First-principles data

With optB88-vdW//r2SCAN+rVV10, we obtain for the reaction C2H5S* + H2O → EtSH + OH* at a full inhibitor layer of ethanethiol (bound by EtSH + OH* → C2H5S* + H2O; 3.3 per nm²) on amorphous HfO2 with 6.7 OH per nm² (1.19 nm² cell) (remark: r2SCAN+rVV10 missed its lab check on layers' densities and losses; one patch of a glass that a learned potential made; the reference surface relaxed to a lower form) a reaction energy to the adsorbed products, relative to the separated reactants of -0.66 eV, an energy of the separated products relative to the separated reactants of 0.10 eV and a reaction energy for desorption of the gaseous product of 0.76 eV.